Computed values

Compound & Space group & Method & Bulk modulus K [GPa] \\
\hline
Ni2B7P11 & Imm2 & DFT-PBE & 154 \\